Simulation summary

amorphous Si3N4 with 4.3 NH2 and 4.3 NH per nm², carrying the product of N-H* + MoCp2H2 → N-MoH2(C5H5)* + CpH, reaction MoH2(C5H5)* + H2 → MoH3(C5H5)* + H* (with that H on an atom that held the fragment), surface cell area 1.16 nm² by HSE06-D3(BJ)//r2SCAN+rVV10 (remark: not checked against measurements; includes a rearrangement of the surface; its edge-sharing tetrahedra may be unusually reactive; one patch of a glass that a learned potential made; the slab has a lower form) → E_a from the adsorbed state 0.73 eV
bare molybdenum(110), reaction AlCl3 → AlCl* + Cl* + Cl* (in which further bonds part too), surface cell area 1.12 nm² by RPBE//r2SCAN+rVV10 (remark: r2SCAN+rVV10 missed its lab check on barriers; the saddle may be that of another motion) → E_a from the adsorbed state 0.17 eV, saddle-point energy relative to the isolated reactants -1.33 eV